Relaxed structures from a DFT study of the reaction Sb(CH3)3(g) → Sb(CH3)2* + CH3* (dissociative adsorption; Sb(CH3)2 goes to the As atom and CH3 to the Ga atom) at two bonded surface atoms (bare Ga and bare As) on clean GaAs(110)

They can include metastable forms and reference structures, such as a clean host or a free molecule. Learned potentials proposed many of the starting structures, and made any amorphous part.

A slab (As30C3Ga30H21Sb), relaxed in r2SCAN+rVV10 with the first 24 atoms held:
85
Lattice="11.9806 0 0 0 11.2954 0 0 0 27.5" pbc="T T F"
H 0 0.529 6.033
H 3.994 0.529 6.033
H 7.987 0.529 6.033
H 1.997 3.73 6
H 5.99 3.73 6
H 9.984 3.73 6
H 0 6.176 6.033
H 3.994 6.176 6.033
H 7.987 6.176 6.033
H 1.997 9.378 6
H 5.99 9.378 6
H 9.984 9.378 6
As 0 1.412 7.282
As 3.994 1.412 7.282
As 7.987 1.412 7.282
Ga 1.997 2.824 7.282
Ga 5.99 2.824 7.282
Ga 9.984 2.824 7.282
As 0 7.06 7.282
As 3.994 7.06 7.282
As 7.987 7.06 7.282
Ga 1.997 8.472 7.282
Ga 5.99 8.472 7.282
Ga 9.984 8.472 7.282
Ga 3.998 5.571 9.24
Ga 7.984 5.569 9.238
Ga 11.979 5.571 9.241
Ga 0.001 11.223 9.244
Ga 3.992 11.222 9.241
Ga 7.989 11.224 9.246
As 1.997 4.162 9.294
As 5.991 4.155 9.295
As 9.984 4.16 9.293
As 1.995 9.809 9.29
As 5.991 9.812 9.289
As 9.985 9.81 9.292
As 0.002 1.317 11.271
As 3.994 1.319 11.261
As 7.989 1.319 11.272
Ga 1.999 2.74 11.264
Ga 5.992 2.737 11.269
Ga 9.985 2.74 11.264
As 3.994 6.968 11.261
As 7.987 6.963 11.261
As 11.976 6.957 11.268
Ga 1.991 8.378 11.251
Ga 5.994 8.389 11.255
Ga 9.982 8.387 11.26
As 2 9.815 13.239
As 5.999 9.839 13.24
As 2.004 4.167 13.269
As 5.989 4.153 13.252
As 9.98 4.168 13.265
Ga 0.002 5.58 13.329
Ga 4.012 5.583 13.311
Ga 7.973 5.581 13.313
As 9.975 9.828 13.252
Ga -0.001 11.231 13.329
Ga 3.992 11.244 13.318
Ga 7.985 11.275 13.356
Ga 1.995 2.317 14.824
Ga 9.968 2.336 14.838
Ga 1.995 7.994 14.808
Ga 6.012 8.012 14.797
Ga 10.001 7.994 14.808
Ga 5.969 2.534 15.059
As 3.987 1.123 15.455
As 11.971 1.144 15.486
As 7.967 1.172 15.504
As 0.009 6.797 15.488
As 4.013 6.823 15.458
As 7.997 6.808 15.463
H 2.964 4.562 17.392
Sb 5.56 3.784 17.483
H 3.073 2.888 18.014
C 3.5 3.889 18.06
H 5.9 6.394 18.096
H 7.403 5.517 18.45
C 6.32 5.491 18.534
H 5.737 1.323 18.571
H 7.254 2.191 18.869
C 6.169 2.275 18.877
H 3.449 4.267 19.081
H 6.016 5.393 19.576
H 5.82 2.542 19.874
